Computed values

Task: estimate the TASK on r2SCAN geometries result for BP (F-43m) with 3.12% of the P atoms replaced by Se (1.3×10²¹ cm⁻³) (periodic array of neutral dopants, at the undoped r2SCAN lattice, no spin-orbit coupling) (remark: not checked against measurements).
Answer: EF − EC 0.305 eV

Task: estimate the DD-PBE0 on HSE06 geometries result for a germanium–hafnium defect pair (Ge_{Si}–Hf_{Si}) in α-quartz silicon dioxide (P3₂21) (charge -1, spin 1/2, about C1 symmetry, nucleus: Si with 4 O at 1.59 to 1.64 Å, 3.08 Å from the atom with the most spin) (remark: a lower, rearranged state exists; the isotropic part lacks core polarization).
Answer: ²⁹Si isotropic hf coupling (Axx + Ayy + Azz)/3 -15.6 MHz and ²⁹Si anisotropic hyperfine parameter b (with A∥ = a + 2b) -2.13 MHz

Q: What does r²SCAN give for germanium on the niobium site in hexagonal niobium mononitride (P-6m2) (rich limits set by the pure elements or spontaneous vacancies, ignoring other compounds) (remark: not checked against measurements)?
A: The heat of solution of bulk germanium at the Nb-rich limit is 4.96 eV and the heat of solution of bulk germanium at the N-rich limit is 2.31 eV.

Q: What does RPBE on rescaled r2SCAN geometries give for a freestanding 3.01 nm (11-20) film of hexagonal osmium (P6₃/mmc) (22 atomic layers) (remark: not checked against measurements)?
A: The per-atom excess energy E_exc vs. bulk (0 K) is 0.228 eV/atom and the excess energy per unit nominal surface area at 0 K is 3.86 J/m².